When LuScO₂Br₂ (P4mm) is calculated with revPBE (remark: doubtful: it includes the strain energy of another functional's geometry), the E_f is -2.62 eV atom⁻¹.
When Pt3PdSi2 (Amm2) (+2% biaxial strain in the (010) plane, other dimensions held) is calculated with DFT-PBEsol, the average nearest-neighbor distance is 2.443 Å, the shortest center-to-vertex distance in the Pd coordination polyhedron is 2.532 Å and the longest Pd bond length in the first coordination shell is 2.913 Å.
We ran DFT-PBE on Cs2O (R-3m) and found that its lattice constant a is 4.242 Å, its c-axis length is 22.58 Å, its density is 3.989 g cm⁻³, its average nearest-neighbor distance is 2.881 Å, its shortest center-to-vertex distance in the O coordination polyhedron is 2.881 Å and its longest O bond length in the first coordination shell is 2.881 Å. In the lab, it shows a = 4.269 Å (anti-CdCl2 type) and a density of 4.65 g/cm³ (hexagonal, 298 K).
We ran MACE-MPA-0 (machine-learned potential) on ordered Sn₀.₅Si₀.₅O₂ (F4̄3m) and found that its V/N is 22.9 Å^3/atom.
We ran AM05+U on MgCo₂O₃ (P3m1) and found that its electron effective mass is 0.27 m_e.
We ran DFT-PBE on Ag₃Cu₃Sn₂ (Pm) and found that its DOS within ~0.2 eV of E_F is 0.259 states/eV per atom.
When CoCu₂Ag (P2/m) is calculated with EAM (force field), the lowest Γ-point phonon frequency excluding acoustic modes (imaginary reported as negative) is 50.78 cm-1.
When t-selenium (ε_[112̄0] = -1.6%, uniaxial) is calculated with PBE+D3(BJ), the strain energy per atom is 0.524 meV atom⁻¹ and the uniaxial stress σ (positive in tension) is -0.434 GPa.
When sinoite (disilicon dinitride oxide) ((010) biaxial strain, ε = -3%) is calculated with DFT-r2SCAN, the calculated E_g^dir is 6.137 eV.
We ran DFT-PBE on Ta₂V₂GeSi₇ (Imm2) and found that its DOS within ~0.4 eV of E_F is 0.375 states/eV per atom.
We ran LDA (VWN) on Ag₃Pd₃Sn₂ (Pmm2) and found that its calculated band-gap energy is 0.00 eV.
When PbSnHfZrO₆ (F4̄3m) is calculated with DFT-PBEsol, the directionally averaged hole effective mass (harmonic mean) is 0.421 m_e.